Task: estimate the HSE06//r2SCAN+rVV10 result for the reaction H(surface) + 1/2 I2(g) → I(surface) + 1/2 H2(g) on Si(110), with one H on each top Si atom, after replacing 9.6 H per nm² by I (1.25 nm² cell) (remark: r2SCAN+rVV10 missed its lab check on metals; a rebuilt layer, which a real surface needn't reach).
Answer: cumulative average reaction energy up to this coverage, starting from zero -0.27 eV

Task: estimate the rev-vdW-DF2//r2SCAN+rVV10 result for the reaction Cl(g) → Cl(surface) on initially bare Ge(100), with buckled dimers (p(2×2)), after adsorbing 7.8 Cl per nm² (1.28 nm² cell) (remark: r2SCAN+rVV10 missed its lab check on metals; a rebuilt layer, which a real surface needn't reach).
Answer: cumulative average reaction energy up to this coverage, starting from zero -3.18 eV

Task: estimate the r2SCAN+rVV10 result for the reaction 1/2 H2(g) → H(surface) on ZrN (100) surface, bare before adsorption, with 2.4 × 10¹⁴ H atoms/cm² adsorbed (surface area of 0.84 nm² per cell) (remark: not checked against measurements).
Answer: cumulative average reaction energy up to this coverage, starting from zero -0.22 eV and ΔE_r averaged over the coverage interval starting at 1.2 nm⁻² and ending at this coverage -0.17 eV

Q: What does r2SCAN+rVV10 give for the reaction 1/2 H2(g) → H(surface) on rearranged, otherwise bare β-Si3N4(0001) slab with H adatoms at an areal density of 5.3 nm⁻² (surface area of 1.50 nm² per cell) (remark: not checked against measurements; a rebuilt layer, which a real surface needn't reach; its edge-sharing tetrahedra may be unusually reactive)?
A: The cumulative average reaction energy up to this coverage, starting from zero is -1.32 eV and the ΔE_r averaged over the coverage interval starting at 4.0 nm⁻² and ending at this coverage is -0.98 eV.

Task: estimate the RPBE//r2SCAN+rVV10 result for the reaction O(surface) + 1/2 S2(g) → S(surface) + 1/2 O2(g) on initially bare α-Al2O3(0001), after replacing 2.9 O per nm² by S (surface area of 1.37 nm² per cell) (remark: not checked against measurements; a rebuilt layer, which a real surface needn't reach).
Answer: cumulative average reaction energy up to this coverage, starting from zero 1.72 eV

Task: estimate the rev-vdW-DF2//r2SCAN+rVV10 result for the reaction 1/2 O2(g) → O(surface) on initially bare Si0.5Ge0.5(100), with buckled dimers (p(2×2)), after adsorbing 19.6 O per nm² (1.23 nm² cell) (remark: r2SCAN+rVV10 missed its lab check on metals; a rebuilt layer, which a real surface needn't reach; one random arrangement of the alloy).
Answer: cumulative average reaction energy up to this coverage, starting from zero -3.90 eV and ΔE_r averaged over the coverage interval starting at 13.1 nm⁻² and ending at this coverage -3.70 eV